Computed values

Crystal; System; Method; Total intrinsic atomic orbital charge on the outer waters [e]
aqueous-phase [Pt(C₂H₇NO)₂]2+; "square planar, singlet, ligand bound by 2 alcohol OH and 2 amine N, protonated at coordinated alcohol O ×2; ligand, in any protonation state: ethanolamine"; ωB97M-V/SMD//B3LYP-D4 with 12 explicit outer waters; 0.42
aqueous [Y(SO4)(OH)(H2O)6]; "dodecahedral, singlet, ligand bound by 1 sulfuryl O; ligand, in any protonation state: sulfate"; ωB97M-V/SMD//B3LYP-D4 with 12 explicit outer waters; 0.06
aqueous [Rh(C6H5N3)(H2O)5]³⁺; "octahedral, singlet, ligand bound by 1 ring N, protonated at ring N; ligand, in any protonation state: benzotriazole"; ωB97M-V/SMD//B3LYP-D4 with 12 explicit outer waters; 0.88
[TeF₅(OH)]²⁻ dianion in the aqueous phase; singlet octahedral complex; ωB97M-V/SMD//B3LYP-D4 with 12 explicit outer waters; -0.44
aqueous [Hf(C₄H₆NO₄)(OH)₃(H₂O)₂] complex; "octahedral, singlet, ligand bound by 1 carboxyl O, protonated at amine N; ligand, in any protonation state: L-aspartate"; ωB97M-V/SMD//B3LYP-D4 with 12 explicit outer waters; -0.15
aqueous [Ce(C₄H₅O₆)(H₂O)₆]³⁺ ion; "dodecahedral, singlet, ligand bound by 1 alcohol O and 1 carboxyl O, protonated at alcohol O and carboxyl O ×2; ligand, in any protonation state: L-tartrate"; ωB97M-V/SMD//B3LYP-D4 with 12 explicit outer waters; 0.84